- Tl2VF6 in C2/m, no. 12: r2SCAN+U mean Bader charge (Tl) 0.92 e, mean Bader charge (V) 2.42 e, mean Bader charge (F) -0.71 e
- ZrPd6Pt2 in P42/mnm: r2SCAN reflectance (450 nm) 55 %, reflectance (550 nm) 57 %, reflectance (633 nm) 59 %, reflectance (650 nm) 60 %
- CdReO4Cl in C2/m, no. 12: r2SCAN mean Bader basin volume (Cd) 15.3 Å³, mean Bader basin volume (Re) 12.3 Å³, mean Bader basin volume (O) 18.1 Å³, mean Bader basin volume (Cl) 34.1 Å³
- ScZrTiAl in P4/nmm, no. 129: r2SCAN mean Bader basin volume (Sc) 14.5 Å³, mean Bader basin volume (Zr) 23.9 Å³, mean Bader basin volume (Ti) 14.8 Å³, mean Bader basin volume (Al) 25.5 Å³
- Zr2Ru5InSi2 in P4/mbm, no. 127: r2SCAN volume 16 Å³/atom
- MgIr4Zn2Sn in P4/mmm, no. 123: r2SCAN unscreened plasma energy of free electrons 6.56 eV, lowest plasmon 18.95 eV, sunlight absorbed by an opaque piece 41 %, daylight through a 10 nm film 29 %, width of hyperbolic range 0.00 eV, mean interband ε2 from 800 to 2500 nm 12
- Ca2InSn3 in Cmmm, no. 65: r2SCAN width of hyperbolic range 0.00 eV, mean interband ε2 from 800 to 2500 nm 53
- C19H11N3 in P-1: r2SCAN+rVV10 nearest neighbours (C–H) 1.08 Å, nearest neighbours (C–N) 1.15 Å, nearest neighbours (C–C) 1.35 Å